Simulation summary

With PBE, we obtain for a magnesium dopant on a calcium site (Mg_Ca) in cubic perovskite CaNiH₃ (1 in every 8 substituted) (remark: doubtful) a density of states within about 0.4 eV of the Fermi energy of 0.175 states/eV per atom.
With PBE, we obtain for a zirconium dopant on a hafnium site (Zr_Hf) in Hf₄Co₇Ge₆ (Im3̄m) (dopant: Zr, 25%) a density of states within about 0.4 eV of the Fermi energy of 0.505 states/eV per atom.
Calculations on a carbon dopant on a nitrogen site (C_N) (site 2 of 2) in MoN (P31c) (1 in every 16 substituted) with r2SCAN yield a density of states within about 0.4 eV of the Fermi energy of 0.384 states/eV per atom.
Calculations on Ti₈CN₇ (Cmmm) with r2SCAN yield a density of states within about 0.4 eV of the Fermi energy of 0.384 states/eV per atom.
Calculations on Nb₃B₂ (P4/mbm) with r2SCAN yield a density of states within about 0.4 eV of the Fermi energy of 0.295 states/eV per atom.
With PBE, we obtain for Ti2Ga (P63/mmc) a density of states within about 0.4 eV of the Fermi energy of 1.092 states/eV per atom.
Calculations on a neutral Al vacancy in BaAl2 (Fd-3m) (24-atom cell) with LDA yield a density of states within about 0.4 eV of the Fermi energy of 0.545 states/eV per atom.
With LAK, we obtain for a neutral missing cadmium atom (V_Cd) in Na₅Cd₂As₃ (I4/mmm) (30 atoms per supercell) a density of states within about 0.4 eV of the Fermi energy of 0.427 states/eV per atom.
With revPBE, we obtain for Si substituting for Al in AgPdAl2 (Fm-3m) (25% Si) a density of states within about 0.4 eV of the Fermi energy of 0.277 states/eV per atom.
Calculations on a hafnium dopant on an indium site (Hf_In) in rock-salt InN (Fm3̄m) (1 in every 16 substituted) with PBE yield a density of states within about 0.4 eV of the Fermi energy of 0.058 states/eV per atom.
With PBEsol, we obtain for W substituting for Ti in TiMoAl4 (Amm2) (under -1% of biaxial strain in the (010) plane (on the ordered crystal's own axes), 16.7% W) a density of states within about 0.4 eV of the Fermi energy of 0.612 states/eV per atom.
With r²SCAN+rVV10, we obtain for a hydrogen dopant on a nitrogen site (H_N) (site 1 of 3) in Ta₂W₃C₂N₃ (P3m1) (dopant: H, 16.7%) a density of states within about 0.4 eV of the Fermi energy of 0.192 states/eV per atom.
Calculations on Li₃In (I4/mmm) with PBE yield a density of states within about 0.4 eV of the Fermi energy of 0.381 states/eV per atom.
Calculations on Pt₂Co₂Cu₁₁Ni (I4/mmm) with PBE yield a density of states within about 0.4 eV of the Fermi energy of 0.805 states/eV per atom, a spin polarization around the Fermi energy of -55.19 %, a highest spin moment of any atom of 1.635 μB and an energy relative to the composition-weighted average of PtCoNi₆ and PtCoCu₆ in their P4/mmm forms of 4.560 meV atom⁻¹.
With r²SCAN+D4, we obtain for a neutral missing gallium atom (V_Ga) in SrGa₂H₂ (P3̄m1) (30 atoms per supercell) a density of states within about 0.4 eV of the Fermi energy of 0.155 states/eV per atom.
Calculations on a neutral W vacancy in MoW2N3 (R32) (24-atom cell) with revTPSS yield a density of states within about 0.4 eV of the Fermi energy of 0.439 states/eV per atom.
Calculations on a neutral missing tin atom (V_Sn) in NiAs-type SnCu (32 atoms per supercell) with LDA yield a density of states within about 0.4 eV of the Fermi energy of 0.329 states/eV per atom.
With r²SCAN+SOC, we obtain for a silicon dopant on a germanium site (Si_Ge) in YRh₂Ge₂ (I4/mmm) (dopant: Si, 25%) a density of states within about 0.4 eV of the Fermi energy of 0.446 states/eV per atom.
With r2SCAN, we obtain for a neutral La vacancy in LaYAl6 (P-6m2) (48-atom cell) a density of states within about 0.4 eV of the Fermi energy of 0.360 states/eV per atom.
Calculations on a niobium dopant on a hafnium site (Nb_Hf) (site 1 of 3) in Hf₃MoN₄ (Pmn2₁) (dopant: Nb, 8.33%) with LDA yield a density of states within about 0.4 eV of the Fermi energy of 0.367 states/eV per atom.
With PBEsol, we obtain for ordered Si₂.₅Ge₁.₅C (R3m) a density of states within about 0.4 eV of the Fermi energy of 0.151 states/eV per atom.
With LDA, we obtain for TiCoSi (P6̄2m) a density of states within about 0.4 eV of the Fermi energy of 0.748 states/eV per atom.
Calculations on CoNi₃Pd₄ (R3̄m) with PBEsol yield a density of states within about 0.4 eV of the Fermi energy of 1.380 states/eV per atom, a spin polarization around the Fermi energy of -67.40 % and a highest spin moment of any atom of 2.066 μB.
With LDA, we obtain for Ti₂AlC MAX phase a density of states within about 0.4 eV of the Fermi energy of 0.398 states/eV per atom.